DFT results

[rev-vdW-DF2//r2SCAN+rVV10] Si(100)-(2×1), with one Cl on each dimer atom, etch step (*Ge)(*Si)SiCl2 + Cl2(g) → (*Si)SiCl3 + *GeCl (Cl2 breaking the Si-Ge back bond; once the site has reacted with 1 Cl2; Ge in place of one of the site's Si neighbours), 1.18 nm² cell (remark: not checked against measurements; includes the strain of a crowded layer): reactant adsorption energy before reaction (negative means binding) = -0.12 eV, reaction energy from the separated reactants to the product = -2.19 eV
[ωB97M-V//r2SCAN+rVV10] hydroxylated α-cristobalite SiO2(101) with 4.9 single silanols per nm², reaction O-SiH2(NHtBu)* + H2O → O-SiH2(OH)* + tBuNH2 (co-reactant's ligand exchange; following O-H* + SiH2(NHtBu)2 → O-SiH2(NHtBu)* + tBuNH2; the grafted Si is bonded to one O of the surface), 1.63 nm² cell (remark: not checked against measurements): reactant adsorption energy (negative if bound) = -0.68 eV, net reaction energy including product desorption, from separated reactants to separated products = -0.32 eV, E_rxn with the gaseous product still adsorbed, relative to the separated reactants = -1.11 eV, product desorption energy = 0.79 eV
[rev-vdW-DF2//r2SCAN+rVV10] fluorinated m-HfO2(-111) with 18.3 F/nm², ligand transfer F* + TiCl4 → Cl* + TiFCl3, which hands Cl to a top Hf atom (originally bonded to 5 F and 3 O; already with 1 Cl in place of as many F), 1.31 nm² cell (remark: not checked against measurements; the starting surface has a lower form; the surface is metastable, as it has a lower form): reactant adsorption energy before reaction (negative means binding) = -0.22 eV, energy change from the separated reactants to the products as adsorbed, desorption not included = 0.10 eV
[ωB97M-V//r2SCAN+rVV10] clean GaN(10-10) surface, reaction AsH3(g) → AsH2* + H* (dissociative adsorption; AsH2 goes to the Ga atom and H to the N atom) at two bonded surface atoms (bare Ga and bare N), 1.32 nm² cell (remark: not checked against measurements): reactant adsorption energy (negative if bound) = -0.86 eV, reaction energy relative to the separated reactants = -2.62 eV
[rev-vdW-DF2//r2SCAN+rVV10] HfF4(100) surface, ligand transfer F* + SiCl2(CH3)2 → Cl* + SiFCl(CH3)2, which hands Cl to a top Hf atom (originally bonded to 6 F), 1.52 nm² cell (remark: not checked against measurements): reactant adsorption energy before reaction (negative means binding) = -0.73 eV, reaction energy ΔE = E(separated products) − E(separated reactants) = -0.17 eV, energy change from the separated reactants to the products as adsorbed, desorption not included = -0.66 eV, E_des of the gaseous product = 0.49 eV
[r2SCAN+rVV10] Ge(111), with one H on each top Ge atom, reaction Ge-H* + SiMe3(NMe2) → Ge-SiMe3* + HNMe2 (ligand exchange on a hydrogen-ended surface), 1.25 nm² cell (remark: not checked against measurements): reactant adsorption energy (negative if bound) = -0.40 eV, net reaction energy including product desorption, from separated reactants to separated products = -0.03 eV, E_rxn with the gaseous product still adsorbed, relative to the separated reactants = -0.36 eV, product desorption energy = 0.33 eV
[rev-vdW-DF2//r2SCAN+rVV10] H-covered 4H-SiC(000-1) with bilayer steps, reaction NH2(g) + H* → NH3(g) (abstraction by a radical) at a surface Si atom at a step's edge, 2.62 nm² cell (remark: not checked against measurements): reactant adsorption energy (negative if bound) = -0.27 eV, net reaction energy including product desorption, from separated reactants to separated products = -1.06 eV, E_rxn with the gaseous product still adsorbed, relative to the separated reactants = -1.30 eV, product desorption energy = 0.24 eV
[ωB97M-V//r2SCAN+rVV10 with a CCSD(T) cluster correction] Cl-covered Si(001)-2×1, reaction SiH2(g) + Cl* → SiH2Cl* (insertion in a surface bond) at a surface Ge atom next to Ge, 2.36 nm² cell (remark: not checked against measurements; a structure isn't fully relaxed): reactant adsorption energy (negative if bound) = -1.59 eV, reaction energy relative to the separated reactants = -3.15 eV
[RPBE//r2SCAN+rVV10] β-Si3N4(0001) with 6.0 NH2 and 6.0 NH per nm², etch step (*N)2(*NH)Si(OH) + HCOOH(g) → (*N)2Si(OCHO)(OH)···*NH2 (HCOOH adding across the Si-N back bond (to *NH)), 1.50 nm² cell (remark: not checked against measurements): reactant adsorption energy before reaction (negative means binding) = -0.39 eV
[r2SCAN+rVV10] Cu(111) surface, no adsorbates or surface termination groups, reaction WCl5 → WCl4* + Cl* (dissociative adsorption), 0.88 nm² cell (remark: not checked against measurements): reactant adsorption energy (negative if bound) = -2.81 eV, reaction energy relative to the separated reactants = -2.85 eV, ΔE_rxn from the separated reactants to the product, at the most favourable site found = -3.12 eV
[HSE06-D3(BJ)//r2SCAN+rVV10] clean Si(001)-2×1 having a lone phosphorus atom in the subsurface position just under the site, reaction PH3(g) → PH2* + H* (dissociative adsorption) at the two atoms of one dimer (bare Si and bare Si), 2.36 nm² cell (remark: not checked against measurements; its electronic state is in doubt; the adsorbed state is at another site): reactant adsorption energy (negative if bound) = -1.42 eV
[r2SCAN+rVV10] YF3(010) surface, ligand transfer F* + BCl3 → Cl* + BFCl2, which hands Cl to a top Y atom (originally bonded to 8 F), 1.66 nm² cell (remark: not checked against measurements): reactant adsorption energy before reaction (negative means binding) = -0.98 eV, reaction energy ΔE = E(separated products) − E(separated reactants) = -0.49 eV, energy change from the separated reactants to the products as adsorbed, desorption not included = -0.84 eV, E_des of the gaseous product = 0.35 eV
[rev-vdW-DF2//r2SCAN+rVV10] hydroxylated α-Al2O3(0001), with 15.3 bridging OH per nm², reaction O-H* + SiMe3(NMe2) → O-SiMe3* + HNMe2 (first ligand exchange), 1.37 nm² cell (remark: not checked against measurements): reactant adsorption energy (negative if bound) = -0.73 eV, net reaction energy including product desorption, from separated reactants to separated products = -0.44 eV
[rev-vdW-DF2//r2SCAN+rVV10] clean Si(001)-(2×1) with one top-layer Sn neighbour that is not bonded to the reaction site, at the nearest like site, reaction GeH4(g) → GeH3* + H* (dissociative adsorption) at the two atoms of one dimer (bare Si and bare Si), 2.36 nm² cell (remark: not checked against measurements): reactant adsorption energy (negative if bound) = -0.36 eV, reaction energy relative to the separated reactants = -2.12 eV
[RPBE//r2SCAN+rVV10] bare Pd(111), etch step HF(g) → F (on 3 Pd) + H (on 3 Pd) (HF breaking its H-F bond), 1.05 nm² cell (remark: not checked against measurements; its electronic state is in doubt): reactant adsorption energy before reaction (negative means binding) = 0.03 eV, reaction energy from the separated reactants to the product = 0.54 eV
[rev-vdW-DF2//r2SCAN+rVV10] bare monoclinic ZrO2(-111), ligand transfer O* + SF4 → O-SF3* + F*, which hands F to a top Zr atom (originally bonded to 6 O), 1.33 nm² cell (remark: not checked against measurements): reactant adsorption energy before reaction (negative means binding) = -0.78 eV, reaction energy from the separated reactants to the product = -1.59 eV, ΔE (separated reactants → product, best site) = -1.67 eV
[RPBE//r2SCAN+rVV10] bare bixbyite In2O3(111) surface, ligand transfer O* + Hhfac → O-H* + hfac*, which hands hfac to a top In atom (originally bonded to 5 O), 1.78 nm² cell (remark: not checked against measurements): reactant adsorption energy before reaction (negative means binding) = 0.68 eV, reaction energy from the separated reactants to the product = -0.63 eV, reaction energy (from the separated reactants to the product, in the surface's lowest form found) = -0.18 eV